{"compound": "MgCd₅S₂Te₄", "space_group": "P3m1, no. 156", "system": "pressurized to 1.5 GPa", "method": "HSE06", "cell parameter a [Å]": 4.421, "lattice constant c [Å]": 21.65, "density [g/cm³]": 5.261, "⟨d_NN⟩ [Å]": 2.644, "shortest center-to-vertex distance in the Cd coordination polyhedron [Å]": 2.522, "longest center-to-vertex distance in the Cd coordination polyhedron [Å]": 2.815}